Simulation summary

alpha-Sb2O3
functional: r2SCAN+D4
mean electron mass: 0.57 electron masses

MoSi (space group P213)
functional: SevenNet-0 (machine-learned potential)
volume: 15 Å³ per atom

Cu2InGaO4 (space group P-3m1)
functional: r2SCAN meta-GGA
lowest optical phonon at the zone centre (negative if imaginary): 32.45 cm⁻¹

Ni3As4O6F6 (space group I-43m, no. 217)
functional: PBE+U
largest spin moment on one atom: 1.830 μB

Al3PAs2 (space group P3m1, no. 156)
functional: DFT-LDA
hole mass (harmonic mean over directions): 0.250 m_e

Ge2SbGaTe5 (space group P3m1, no. 156), under biaxial strain of -1.5% in the (0001) plane
functional: rev-vdW-DF2
lattice constant a: 4.132 Å
lattice constant c: 16.99 Å
density: 6.443 g/cm³
mean distance to the nearest neighbour: 2.910 Å
shortest distance from Ge to its first shell of neighbours: 2.909 Å
longest distance from Ge to its first shell of neighbours: 2.995 Å

AsNiSe3 (space group C2/m), at 4.5 GPa
functional: rVV10
remark: doubtful
lattice constant a: 6.560 Å

ordered Hf0.25Zr0.5Ti0.25O2 (space group C222, no. 21), under biaxial strain of -3% in the (001) plane
functional: GGA-PBE
mean electron mass: 0.79 electron masses